DFT results

Compound & Symmetry & System & lab value & Method & Remark & Result \\
\hline
Cd2Hg2ZnS5 & Cm & neutral Cd vacancy (site 1 of 2), 50-atom cell, from the pure elements & - & SCAN+rVV10 & doubtful: it includes the strain energy of another functional's geometry & formation enthalpy 3.9 eV \\
VPt3 & Pm-3m & - & VPt3 (phase not stated): ordered moment = 1 μB (for V, 1.7 K, atomically ordered) & PBEsol+SOC & - & N(E) within ~0.4 eV of E_F 1.028 states/eV per atom; maximum local spin moment 1.378 μB; largest absolute orbital contribution to an atom's magnetic moment 0.033 μB \\
SrZrO3 (strontium zirconate) & C2/c & (010) face, 10.0-Å-thick slab & - & optB88-vdW & doubtful: it includes the strain energy of another functional's geometry & γ_surf 1.4 J/m^2 \\
CsLi2BiBr6 & R-3 & - & - & ωB97X & - & computed widest DOS gap near the Fermi level E_F 8.680 eV; computed gap between the highest occupied and lowest unoccupied levels 8.680 eV \\
YTiNbIr2 & I-4m2 & (100) surface, 4.3 Å film & - & LDA & doubtful: it includes the strain energy of another functional's geometry & γ_surf 2.0 J/m^2 \\
cubic CsCdCl3 & Pm-3m & neutral Cd vacancy, 40-atom cell & - & TASK & doubtful: the moment doesn't fit the electron count, so bands are partly filled on this k-mesh & net spin magnetization integrated over the cell 0.746 μB; maximum local spin moment 0.035 μB \\
AgCl5K4 & I4 & - & - & N12-SX & - & computed E_g 4.4 eV \\
Nb3Ni5Sb5 & P1 & Ti_Nb (site 1 of 2), sublattice concentration 1/6 & - & PET-OMat-S (machine-learned potential) & - & substitution energy E_sub -0.8 eV \\
H16Mg7Ti & Fm-3m & - & - & LDA & doubtful & spin polarization near the Fermi level 6.81 % \\
monoclinic terbium niobate & - & (010) face, 5.5-Å-thick slab & - & PBEsol & - & maximum local spin moment 5.784 μB \\
B2 rhodium aluminide & Pm-3m & Re_Al, sublattice concentration 1/16 & - & r2SCAN+D3(BJ)-ATM & - & N(E) within ~0.4 eV of E_F 0.399 states/eV per atom; spin polarization near the Fermi level 14.42 %; net spin magnetization integrated over the cell 3.357 μB; maximum local spin moment 1.733 μB \\
BaSrHf2O6 & Pm & - & - & MACE-MPA-0 (machine-learned potential) & - & V/N 22 Å³/atom \\